Computed values

crystal & system & functional & remark & binding energy E$_{b}$ of the carbon 1s level with respect to the vacuum level of the surface without adsorbates (calibrated to one measured line) [eV] \\
\hline
am-SiO$_{2}$ with a surface F concentration of 4.1 at./nm² & C atom (bonded to 2 H and 2 C; one of 2 alike) of intact adsorbed BuNH2, coverage 0.69 × 10¹⁴ cm⁻² & r²SCAN ΔSCF on r²SCAN+rVV10 geometries & its lab check passed, but had no case like this; one small patch, and a learned potential made the glass; the surface is metastable, as it has a lower form & 291.10 \\
pristine monoclinic HfO$_{2}$(001) & C atom (bonded to 3 H and C; one of 4 alike) of intact adsorbed Si(OEt)4, coverage 0.95 × 10¹⁴ cm⁻² & r²SCAN ΔSCF on r²SCAN+rVV10 geometries & its lab check passed, but had no case like this; the surface is metastable, as it has a lower form; partly dissociated, with a bond stretched by over 18%; at best metastable, as a reacted form is lower & 290.43 \\